DFT results

formula & case & functional & remark & average initial-state O 1s core-level binding energy shift relative to the same atoms in the defect-free structure [eV] \\
\hline
InGaZnO$_4$ (amorphous) & 12 non-hydroxyl O atoms (those within 4 Å of the defect) at interstitial H (charge +1; as a hydroxyl; nearest metals Ga at 2.5 Å, In at 2.6 Å, In at 2.8 Å, Zn at 2.8 Å and Ga at 2.8 Å) & r2SCAN & not checked against measurements; a learned potential made the glass; without the cell's charged background, about 0.2 eV higher per unit of positive charge & 0.15 \\